First-principles data

Task: estimate the DD-PBE0 result for N on O's site in amorphous In-Ga-Zn oxide (In:Ga:Zn = 4:2:3) (at an O site originally bonded to In at 2.05 Å, In at 2.10 Å, In at 2.11 Å) (remark: a learned potential made the glass; not checked against measurements, and a related check on crystals missed; one site in one model).
Answer: energy of the oxygen vacancy filling reaction with half a molecule of N$_2$ (defect charge 0 unfilled and -1 filled, Fermi level at the conduction band minimum, negative if favoured) 0.88 eV and energy of the oxygen vacancy filling reaction with half a molecule of N$_2$ (defect charge +2 unfilled and -1 filled, Fermi level at the conduction band minimum, negative if favoured) -0.30 eV